compound & space group & case & theory & result \\
\hline
Sc3AsS2 & C2/m & - & r2SCAN & mean density of states in a window of roughly ±0.4 eV centred on E_F 0.448 states/eV per atom \\
Ba2ZrRuO6 & Fm-3m & - & PBEsol & mean density of states in a window of roughly ±0.4 eV centred on E_F 0.297 states/eV per atom; spin polarization near the Fermi level -56.81 %; maximum local spin moment 1.175 Bohr magnetons \\
La2AsSe & I41/amd & neutral lanthanum vacancy (V_La), cell size N_atoms = 32 & HSE06 & mean density of states in a window of roughly ±0.4 eV centred on E_F 0.257 states/eV per atom \\
Ti4AuZnC2 & P-6m2 & tin incorporated on the zinc sublattice (Sn_Zn), 1/4 substitution & r2SCAN & mean density of states in a window of roughly ±0.4 eV centred on E_F 0.589 states/eV per atom \\